- La₈AsSe₄S₃ (space group R3̄m, no. 166), substitutional yttrium on the lanthanum site (next to 3 S and 3 Se), 1-in-16 replacement: optB88-vdW density of states within about 0.4 eV of the Fermi level 0.450 states/eV per atom
- Mg₆LaSc (space group P4/mmm, no. 123), neutral scandium on the lanthanum site, 32-atom supercell: vdW-DF-cx density of states within about 0.4 eV of the Fermi level 0.569 states/eV per atom
- ZrTiCSe (space group P-6m2), neutral N interstitial, 32-atom cell: HSE12s density of states within about 0.4 eV of the Fermi level 0.244 states/eV per atom
- Rh₃Te₈ (space group R3̄, no. 148): OFR2 density of states within about 0.4 eV of the Fermi level 0.338 states/eV per atom